O interstitial near the amorphous Al₂O₃/amorphous SiO₂ interface, 0.3 Å into the amorphous SiO2 from interface 2, bonded to 1 Al + 1 O + 1 Si at charge 0, bonded to 3 Al at charge -2
functional: HSE06
remark: one site in one model; a metastable level; its depth differs with its charge; this method missed its lab check; includes rebonding
vertical level above valence band of amorphous Al2O3 (charge -1 to -2): 4.22 eV
relaxation energy after the vertical transition (charge -1 to -2): 2.60 eV
mass-weighted displacement ΔQ between the charge states (-1/-2): 9.8 amu^½ Å